Computed values

Formula; Space group; Functional; Result; experiment
L21-AlTiNi₂; -; r2SCAN; calculated bandgap energy 0.00 eV; band gap 0 eV (Heusler, a metal, no gap)
Sn₂Pd₂TaSc; I4̄2d; HSE06; calculated E_g^dir 0.85 eV; -
Mn2TiSi; Fm-3m; r2SCAN; "density ρ 6.49 g/cc; energy above the convex hull of competing phases 90 meV/atom; cohesive energy (E_coh) 4.36 eV/atom; density of states at the Fermi level 0.64 per eV per atom"; -
Ba2Mn4As2Te3; I4/mmm; r²SCAN+rVV10; mean atomic volume 27.5 Å³/atom; -